GGA-PBEsol run on TcMnF6 (Fm-3m), spins ferromagnetic finished: net magnetic moment = 0.2 μB/atom
DFT-LDA run on InCoFe (P63/mmc) finished: net magnetic moment = 1.2 μB/atom
GGA-PBEsol run on Al3Ag4Co (Pm), on the lattice of CoAg4Cu3 finished: net magnetic moment = 0.0 μB/atom
LAK run on NbVO4 (C2/c) finished: net magnetic moment = 0.3 μB/atom